DFT results

Crystal  Case  Theory  Remark  Peak total electron-impact ionization cross section [Å²]  Electron energy at the peak of the ionization cross section [eV]
gaseous SiH(NH2)2  name: diamidohydridosilicon  binary-encounter-Bethe (BEB) theory on Hartree-Fock orbitals with an ωB97M-V threshold  not checked against measurements  8.86  70
gaseous MoCl2(CO)  name: carbonyldichloromolybdenum  binary-encounter-Bethe (BEB) theory on Hartree-Fock orbitals with an ωB97M-V threshold  not checked against measurements; Hartree-Fock's electronic state may differ from DFT's; a ground state's spin is unsure  13.2  75
gaseous Se(SiMe3)Cl  name: chloro(trimethylsilyl)selenium  binary-encounter-Bethe (BEB) theory on Hartree-Fock orbitals with an ωB97M-V threshold  not checked against measurements  18.9  68
gaseous POCl  name: chlorooxophosphorus  binary-encounter-Bethe (BEB) theory on Hartree-Fock orbitals with an ωB97M-V threshold  not checked against measurements  7.01  78
gaseous Ni(CO)3(PH3)  name: tricarbonyl(phosphine)nickel  binary-encounter-Bethe (BEB) theory on Hartree-Fock orbitals with an ωB97M-V threshold  not checked against measurements; its ionization threshold is unsure; Hartree-Fock's electronic state may differ from DFT's  14.5  100
gaseous Mo(OMe)3  name: trimethoxomolybdenum  binary-encounter-Bethe (BEB) theory on Hartree-Fock orbitals with an ωB97M-V threshold  not checked against measurements; Hartree-Fock's electronic state may differ from DFT's  17.3  85
gaseous TaFCl4  name: tetrachlorofluorotantalum  binary-encounter-Bethe (BEB) theory on Hartree-Fock orbitals with an ωB97M-V threshold  not checked against measurements; Hartree-Fock's electronic state may differ from DFT's  15.8  78
gaseous V(SH)  name: (sulfanyl)vanadium  binary-encounter-Bethe (BEB) theory on Hartree-Fock orbitals with an ωB97M-V threshold  not checked against measurements; Hartree-Fock's electronic state may differ from DFT's  8.45  56
gaseous MoCl5  name: molybdenum pentachloride  binary-encounter-Bethe (BEB) theory on Hartree-Fock orbitals with an ωB97M-V threshold  not checked against measurements; its ionization threshold is unsure; Hartree-Fock's electronic state may differ from DFT's  18.4  74
gaseous ZnHPh  name: hydrido(phenyl)zinc  binary-encounter-Bethe (BEB) theory on Hartree-Fock orbitals with an ωB97M-V threshold  not checked against measurements  15.7  74
gaseous HfHF2  name: difluorohydridohafnium  binary-encounter-Bethe (BEB) theory on Hartree-Fock orbitals with an ωB97M-V threshold  not checked against measurements; Hartree-Fock's electronic state may differ from DFT's  6.28  90
gaseous TiF2  name: titanium difluoride  binary-encounter-Bethe (BEB) theory on Hartree-Fock orbitals with an ωB97M-V threshold  not checked against measurements; Hartree-Fock's electronic state may differ from DFT's  5.23  108
gaseous InHMe  name: hydrido(methyl)indium  binary-encounter-Bethe (BEB) theory on Hartree-Fock orbitals with an ωB97M-V threshold  not checked against measurements  7.99  68
gaseous ReO(NH2)  name: amidooxorhenium  binary-encounter-Bethe (BEB) theory on Hartree-Fock orbitals with an ωB97M-V threshold  not checked against measurements; Hartree-Fock's electronic state may differ from DFT's  8.91  79
gaseous PtBr2(CO)2  name: dibromodicarbonylplatinum  binary-encounter-Bethe (BEB) theory on Hartree-Fock orbitals with an ωB97M-V threshold  not checked against measurements; Hartree-Fock's electronic state may differ from DFT's  17.7  74
gaseous Zn(CF3)  name: (trifluoromethyl)zinc  binary-encounter-Bethe (BEB) theory on Hartree-Fock orbitals with an ωB97M-V threshold  not checked against measurements  7.17  112